Computed values

cubic ordered Sr0.5Ca0.5Sc2O4 in F-43m, #216 was studied in rigid-ion Morse (force field), where its Hill-averaged shear modulus GH equals 36.17 GPa, its Young's modulus (Voigt–Reuss–Hill average) equals 99.83 GPa, its Γ-point frequency of the computational cell's topmost phonon branch equals 792.1 cm-1, its mixing enthalpy with respect to Fd-3m CaSc2O4 and Fd-3m SrSc2O4 equals 5.611 meV per atom, its Poisson's ratio (Hill) equals 0.380 and its longitudinal sound velocity vl (polycrystalline) equals 7.112 km/s.